DFT results

A neutral Sn vacancy defect (site 5 of 6) in Sn3Ge3Si (Cm, #8) (cell size N_atoms = 42) was studied in DFT (r2SCAN), where its density of states N(E) averaged over approximately EF ± 0.4 eV equals 0.179 states/eV per atom. A (0 1 0) slab of Ag3SeF2 (Immm, #71) (thickness t = 7.7 Å) was studied in DFT (PBEsol), where its E_surf equals 0.4 J m-2. A neutral Li interstitial in Sr4P2ClBr (P2/m) (32-atom cell) was studied in DFT (r2SCAN) (remark: doubtful), where its net μ_spin per cell equals 0.352 μ_B and its largest atomic spin magnetic moment equals 0.013 μ_B. Zr substituting for Mo in alpha-MoO3 (Pnma) (12.5% Zr) was studied in r²SCAN+rVV10, where its mean dopant-site bond length (CN = 4) equals 2.063 angstrom and its relative change in mean atomic volume equals -2.607 %.